Computed values

At the RPBE//rev-vdW-DF2 level, the reaction COOH* → CO* + OH* on Mo(321) (remark: not checked against measurements) shows a ΔE of reaction with adsorbates at infinite separation of -1.54 eV.

According to PBE0-D3(BJ)//ωB97X-D3(BJ), gaseous SiEt2Cl2 (name: dichlorodiethylsilane) (remark: not checked against measurements; the ion is at best metastable) has a VDE of the anion of 2.18 eV.

At the hybrid DFT (HSE06) level, an O–vacancy defect pair ($\mathrm{O_{i}}$–$\mathrm{V_{Si}}$) in β-N$_4$Si$_3$ (charge -3, spin 1/2, about Cs symmetry, nucleus: O with 1 N at 1.33 Å, part of the defect and with the most spin) shows a ¹⁷O A-tensor eigenvalue of smallest magnitude of 47.6 MHz, an intermediate-magnitude principal value of the ¹⁷O hyperfine tensor of 50.4 MHz, a largest-magnitude principal value of the ¹⁷O hyperfine tensor of -262 MHz and a core correction A$_{1c}$ to the ¹⁷O Fermi-contact hyperfine coupling of 86.8 MHz.

According to rev-vdW-DF2//r2SCAN+rVV10, TiCl$_4$ adsorbed on bare tetragonal SrTiO$_3$(001) with TiO$_2$ termination (coverage 0.83 per nm², reacted: split into Ti (on O and Sr) and 4 × Cl (on Ti), 4 Ti-Cl bonds opened) (remark: not checked against measurements; the real surface's reconstruction is left out; other products may be lower) has a ΔE$_{ads}$, reactive, from the gas phase (exothermic < 0) of -3.88 eV.

At the B2GP-PLYP-D3(BJ)//ωB97X-D3(BJ) level, the gas-phase electron-impact dissociative ionization e + Co(CO)$_2$(NO)(N$_2$) → Co(CO)(NO)(N$_2$)⁺ + CO + 2e (remark: not checked against measurements) shows a 0 K thermochemical limit for the reaction of 8.52 eV.

At the scalar-relativistic r2SCAN level, a pair of neutral Cr and Rb atoms in vacuum (spin treatment: unrestricted, state: lowest found) shows a net number of unpaired spins at a separation of 0.25 Å of 1, a net number of unpaired spins at a separation of 0.3 Å of 1, a net number of unpaired spins at a separation of 0.35 Å of 3, a net number of unpaired spins at a separation of 0.4 Å of 3, a net number of unpaired spins at a separation of 0.45 Å of 3 and a net number of unpaired spins at a separation of 0.5 Å of 3.

According to binary-encounter-Bethe (BEB) theory on Hartree-Fock orbitals with an ωB97M-V threshold, gaseous ZnCl(OPh) (name: chloro(phenoxo)zinc) (remark: not checked against measurements) has a maximum total EI cross section of 18.8 Å² and an electron ionization (EI) cross-section peak energy of 79 eV.

According to B3LYP-D4/C-PCM, the third transition state in the aqueous cleavage of the Si-O bond of Si(OH)3-OGe(OH)3 (a cluster model of SiGe's oxide) by HF2⁻ (3 further explicit waters, etchant at 1 mol/L, associative path; at this point: Si-O breaks) has a Si–O distance to the leaving group of 2.189 Å and a magnitude of the imaginary vibrational frequency of 110 cm-1.